DFT results

formula; symmetry; functional; result
Ba₂InS₅Sb; Cmc2₁, #36; r2SCAN+rVV10; energy separation between the two highest valence bands 0.30 eV
InIr₂Ti₂; P4/mbm, #127; r2SCAN; "reflectivity for light of wavelength 450 nm 55 %; reflectivity for light of wavelength 550 nm 58 %; reflectivity for light of wavelength 633 nm 57 %; reflectivity for light of wavelength 650 nm 56 %"
C18H20N2S2; P-1; HSE06; "theoretical minimum direct band gap 3.76 eV; bandgap calculated with spin–orbit coupling (SOC) 3.55 eV"
Ac₂N₂Se; C2/c, #15; r2SCAN; "distance to the convex hull 0.0 meV atom⁻¹; atomization energy per atom 5.46 eV atom⁻¹; mass per unit volume 8.42 g/cm3; energy of formation including the spin-orbit interaction -1.617 eV atom⁻¹"
Ge₂HfRh; Pbam, #55; r2SCAN; "CIELAB lightness L* 75; a* value 0.00; b* value 0.00; CIELAB chroma C* 0.00"
AlNi; R3̄, #148; r2SCAN; N(EF) 0.28 per eV per atom
Y6Si2TeS3; C2/m; r2SCAN; N(EF) 0.28 per eV per atom
La₂PdRh; C2/m, #12; r2SCAN; "minimum lanthanum–rhodium bond distance d_min 2.89 Å; minimum Pd–Pd interatomic distance 2.95 Å"